Computed values

When a Zr vacancy (V$_{\mathrm{Zr}}$) in monoclinic ZrO$_{2}$ in P2$_{1}$/c (charge -1, spin 1/2, about C1 symmetry, nucleus: Zr with 7 O at 2.03 to 2.29 Å, 3.13 Å from the atom with the most spin) is calculated with PBEsol on HSE06 geometries (remark: the state is in doubt; the isotropic part lacks core polarization), the anisotropic component (A∥ − A$_{iso}$)/2 of the ⁹¹Zr hyperfine tensor is -0.68 MHz.
When an O vacancy next to a C substitutional on O (V$_{\mathrm{O}}$–C$_{\mathrm{O}}$) in monoclinic ZrHfO$_{4}$ in Pc (polar orthorhombic phase, Hf and Zr in alternate (001) planes, charge +1, spin 1/2, on the O site with 2 Hf and 2 Zr at a mean 2.19 Å and the O site with 2 Hf and 2 Zr at a mean 2.19 Å, about C1 symmetry, nucleus: Zr with 6 O at 2.06 to 2.37 Å and 1 C at 2.45 Å, 2.45 Å from the atom with the most spin) is calculated with HSE06 (remark: this charge is never the stable one; the isotropic part lacks core polarization), the anisotropic component (A∥ − A$_{iso}$)/2 of the ⁹¹Zr hyperfine tensor is -7.98 MHz.